DFT results

crystal, symmetry, system, theory, remark, result
hexagonal F₃MgRb, No. 194, "Rbᵢ, at the allowed chemical potentials that minimize its formation energy", r2SCAN with HSE06 band edges, -, charge-state +1 formation energy (E_F at the VB maximum) -2.48 eV
O₁₁Se₂V₂, No. 15, "Nb_V, equilibrated with the crystal's decomposition phases", r2SCAN with HSE06 band edges, -, charge-state +1 formation energy (E_F at the VB maximum) -0.56 eV; charge-state 0 formation energy (E_F at the VB maximum) 0.30 eV
La₂O₅Ti, No. 62, "Nb_Ti, at the allowed chemical potentials that minimize its formation energy", r2SCAN with HSE06 band edges, -, charge-state +1 formation energy (E_F at the VB maximum) -3.60 eV; charge-state 0 formation energy (E_F at the VB maximum) 0.83 eV; charge-state -1 formation energy (E_F at the VB maximum) 5.29 eV
C₆H₄Ag₂N₈, No. 33, "O_N, Wyckoff position 4a at (0.15, 0.28, 0.47), chemical potentials set by the host's decomposition phases", r2SCAN+rVV10 with HSE06 band edges, -, charge-state +1 formation energy (E_F at the VB maximum) 0.02 eV
GeMgO₆Te, No. 163, "Al_Ge, equilibrated with the crystal's decomposition phases", r2SCAN with HSE06 band edges, further charges may be stable, charge-state 0 formation energy (E_F at the VB maximum) 1.78 eV
beta-La₂O₆W, -, "Nb_W, 4a site at x = 0.05, y = 0.73, z = 0.82, growth conditions giving the lowest defect formation energy", r2SCAN with HSE06 band edges, -, charge-state 0 formation energy (E_F at the VB maximum) 1.55 eV; charge-state -1 formation energy (E_F at the VB maximum) 2.59 eV
Bi₁₄Mo₅O₃₆, No. 5, "Sn_Bi, 4c site (0.24, 0.0, 0.81), most favorable growth conditions for this defect", r2SCAN with HSE06 band edges, -, charge-state +1 formation energy (E_F at the VB maximum) -0.72 eV
pseudowollastonite-type BaGeO3, C2/c, "Nd on Ba's site, site 8f at 0.09 0.24 0.5, in the growth that favours it most", r2SCAN with HSE06 band edges, -, charge-state +1 formation energy (E_F at the VB maximum) -2.93 eV; charge-state -1 formation energy (E_F at the VB maximum) 6.29 eV